First-principles data

When an O atom (bonded to 1 Ga and 2 Zn; 3.57 Å from the defect) at an O vacancy holding one H (charge +1; as H on metal; the missing O was bonded to 2 Ga and 1 Zn; nearest metals Ga at 1.5 Å, Ga at 2.1 Å, Zn at 2.3 Å, Ga at 3.3 Å and Ga at 3.4 Å) in amorphous Ga-Zn oxide (Ga:Zn = 1:1) is calculated with LAK on r2SCAN geometries (remark: such values missed their lab check; a learned potential made the glass), the NQCC C_Q for ¹⁷O is 5.07 MHz.

We ran HSE06 on r2SCAN geometries on an O atom (bonded to 2 In and 1 Ga; 2.91 Å from the defect) at interstitial H (charge +1; as a hydroxyl; nearest metals Ga at 2.5 Å, In at 2.6 Å, Ga at 2.6 Å, In at 2.7 Å and In at 2.9 Å) in amorphous In-Ga oxide (In:Ga = 1:2) (remark: such values missed their lab check; a learned potential made the glass) and found that its NQCC C_Q for ¹⁷O is 4.69 MHz.

We ran r²SCAN on an O atom (bonded to 2 In and 3 Zn; 3.83 Å from the defect) at interstitial H (charge -1; as a hydroxyl; nearest metals Zn at 2.3 Å, Zn at 2.3 Å, Zn at 2.6 Å, In at 2.6 Å and In at 2.6 Å) in indium zinc oxide (amorphous, 1 In per 5 Zn) (remark: such values missed their lab check; a learned potential made the glass; metals trap two of the electrons, and in HSE06 such forms are almost never as stable as charge +1) and found that its NQCC C_Q for ¹⁷O is 2.25 MHz and its EFG tensor asymmetry is 0.28.

We ran r²SCAN on an O atom (bonded to 3 In and 1 Zn; 3.68 Å from the defect) at interstitial H (charge -1; as a hydroxyl; nearest metals In at 2.6 Å, In at 3.0 Å, In at 3.0 Å, In at 3.3 Å and In at 3.3 Å) in indium zinc oxide (amorphous, 5 In per 1 Zn) (remark: such values missed their lab check; a learned potential made the glass; the structure isn't a minimum in HSE06; it may ionize in a larger cell; metals trap two of the electrons, and in HSE06 such forms are almost never as stable as charge +1; includes a lasting rearrangement of the glass) and found that its NQCC C_Q for ¹⁷O is -2.95 MHz and its EFG tensor asymmetry is 0.16.

We ran LAK on r2SCAN geometries on an O atom (bonded to 3 Ga; 3.33 Å from the defect) at an O vacancy (charge +2; the missing O was bonded to 3 Ga; nearest metals Ga at 2.0 Å, Ga at 2.1 Å, Ga at 2.7 Å, Ga at 2.9 Å and Ga at 3.3 Å) in gallium zinc oxide (amorphous, 5 Ga per 1 Zn) (remark: such values missed their lab check; a learned potential made the glass; includes a lasting rearrangement of the glass) and found that its NQCC C_Q for ¹⁷O is 4.07 MHz.

We ran HSE06 on r2SCAN geometries on an O atom (bonded to 2 Ga and 1 Zn; 2.78 Å from the defect) at an O vacancy holding two H (charge 0; as two H on metals; the missing O was bonded to 2 Ga and 1 Zn; nearest metals Ga at 2.0 Å, Zn at 2.0 Å, Ga at 2.3 Å, Ga at 3.2 Å and Ga at 3.2 Å) in gallium zinc oxide (amorphous, 2 Ga per 1 Zn) (remark: such values missed their lab check; a learned potential made the glass) and found that its NQCC C_Q for ¹⁷O is 4.95 MHz.

We ran HSE06 on r2SCAN geometries on an O atom (of a hydroxyl; neighbours Zn at 2.01 Å (which has 4 O), Zn at 2.11 Å (4 O), In at 2.21 Å (6 O); H at 0.975 Å; 0.98 Å from the defect) at interstitial H (charge -1; as a hydroxyl; nearest metals In at 2.4 Å, Zn at 2.5 Å, Zn at 2.5 Å, In at 2.6 Å and Zn at 3.4 Å) in indium zinc oxide (amorphous, 1 In per 2 Zn) (remark: such values missed their lab check; a learned potential made the glass; it may ionize in a larger cell; metals trap two of the electrons, and in HSE06 such forms are almost never as stable as charge +1) and found that its NQCC C_Q for ¹⁷O is -5.75 MHz and its EFG tensor asymmetry is 0.24.

When an O atom (bonded to 2 In and 2 Zn; 3.79 Å from the defect) at an O vacancy (charge 0; the missing O was bonded to 2 In, 1 Ga and 1 Zn; nearest metals Ga at 1.5 Å, In at 2.1 Å, In at 2.6 Å, Zn at 2.9 Å and Zn at 3.0 Å) in amorphous mixed oxide of indium, gallium and zinc in the atomic proportions 3:2:1 is calculated with HSE06 on r2SCAN geometries (remark: such values missed their lab check; a learned potential made the glass), the NQCC C_Q for ¹⁷O is 2.79 MHz.

When an O atom (bonded to 2 In and 1 Ga; to 3 In and 1 Ga without the defect; 2.64 Å from the defect) at interstitial H (charge +1; as a hydroxyl; nearest metals In at 2.6 Å, In at 2.6 Å, In at 2.6 Å, In at 2.8 Å and In at 3.2 Å) in indium gallium oxide (amorphous, 3 In per 1 Ga) is calculated with r²SCAN (remark: such values missed their lab check; a learned potential made the glass; includes a lasting rearrangement of the glass), the NQCC C_Q for ¹⁷O is -3.83 MHz and the EFG tensor asymmetry is 0.10.

We ran LAK on r2SCAN geometries on an O atom (bonded to 1 Ga and 2 Zn; to 1 Ga and 3 Zn without the defect; 3.01 Å from the defect) at an O vacancy (charge +2; the missing O was bonded to 1 Ga and 3 Zn; nearest metals Zn at 2.5 Å, Zn at 2.7 Å, Zn at 2.8 Å, Zn at 2.9 Å and Ga at 3.0 Å) in gallium zinc oxide (amorphous, 1 Ga per 2 Zn) (remark: such values missed their lab check; a learned potential made the glass; includes a lasting rearrangement of the glass) and found that its NQCC C_Q for ¹⁷O is 4.11 MHz.

We ran HSE06 on r2SCAN geometries on an O atom (bonded to 1 In and 2 Ga at 1.84 to 2.12 Å) in indium gallium oxide (amorphous, 1 In per 5 Ga) (pristine structure from quench run 4) (remark: such values missed their lab check; a learned potential made the glass) and found that its NQCC C_Q for ¹⁷O is 5.59 MHz.